Calculated properties

Compound  Case  Theory  Remark  Result
amorphous In-Ga-Zn oxide (In:Ga:Zn = 1:1:2)  Ga atom (bonded to 4 O; 3.88 Å from the defect) at an O vacancy holding one H (charge +1; as H on metal; the missing O was bonded to 1 In and 2 Zn; nearest metals Zn at 1.8 Å, In at 2.0 Å, Zn at 2.8 Å, Zn at 2.9 Å and Zn at 3.0 Å)  LAK on r²SCAN geometries  such values missed their lab check; a learned potential made the glass  C_Q(⁷¹Ga) 22.0 MHz
Ga<sub>2</sub>O<sub>3</sub> (amorphous)  Ga atom (bonded to 4 O; to 5 O without the defect; 3.81 Å from the defect) at an O vacancy (charge 0; the missing O was bonded to 3 Ga; nearest metals Ga at 1.6 Å, Ga at 1.6 Å, Ga at 3.0 Å, Ga at 3.1 Å and Ga at 3.8 Å)  LAK on r²SCAN geometries  such values missed their lab check; a learned potential made the glass  C_Q(⁷¹Ga) -25.7 MHz
amorphous InGaZnO4  Ga atom (bonded to 5 O; 2.54 Å from the defect) at an O vacancy holding two H (charge +2; as one H on metal and a hydroxyl; the missing O was bonded to 3 In and 1 Zn; nearest metals In at 2.0 Å, In at 2.3 Å, In at 2.4 Å, Zn at 2.4 Å and Zn at 3.0 Å)  r²SCAN  such values missed their lab check; a learned potential made the glass  C_Q(⁷¹Ga) 9.2 MHz; EFG asymmetry parameter η 0.69
amorphous oxide with a metal composition of In:Ga:Zn = 2:2:1  Ga atom (bonded to 4 O; 2.87 Å from the defect) at interstitial H (charge +1; as a hydroxyl; nearest metals Ga at 2.4 Å, In at 2.5 Å, Zn at 2.8 Å, Ga at 2.9 Å and In at 3.4 Å)  r²SCAN  such values missed their lab check; a learned potential made the glass  C_Q(⁷¹Ga) 21.4 MHz; EFG asymmetry parameter η 0.23
amorphous indium gallium oxide with an atomic In:Ga ratio of 1:1  Ga atom (bonded to 5 O; 2.16 Å from the defect) at an O vacancy holding one H (charge +1; as H on metal; the missing O was bonded to 1 In and 2 Ga; nearest metals Ga at 1.8 Å, Ga at 2.2 Å, In at 2.5 Å, Ga at 2.8 Å and In at 3.6 Å)  r²SCAN  such values missed their lab check; a learned potential made the glass  C_Q(⁷¹Ga) 28.4 MHz; EFG asymmetry parameter η 0.71
amorphous oxide with a metal composition of In:Ga:Zn = 1:2:1  Ga atom (bonded to 5 O; 2.92 Å from the defect) at interstitial H (charge -1; as H on metal; nearest metals Zn at 1.7 Å, Ga at 1.9 Å, Zn at 2.6 Å, Ga at 2.9 Å and In at 3.0 Å)  r²SCAN  such values missed their lab check; a learned potential made the glass; usually not the lowest form at this charge; includes a lasting rearrangement of the glass  C_Q(⁷¹Ga) 15.3 MHz; EFG asymmetry parameter η 0.38
amorphous gallium zinc oxide with an atomic Ga:Zn ratio of 5:1  Ga atom (bonded to 4 O at 1.82 to 1.87 Å), no defects, quench #2  LAK on r²SCAN geometries  such values missed their lab check; a learned potential made the glass  C_Q(⁷¹Ga) 20.3 MHz
amorphous oxide with a metal composition of In:Ga:Zn = 1:4:1  Ga atom (bonded to 5 O; 3.99 Å from the defect) at interstitial H (charge +1; as a hydroxyl; nearest metals Ga at 2.3 Å, Zn at 2.5 Å, Ga at 2.5 Å, Ga at 2.5 Å and Zn at 2.8 Å)  LAK on r²SCAN geometries  such values missed their lab check; a learned potential made the glass  C_Q(⁷¹Ga) -17.0 MHz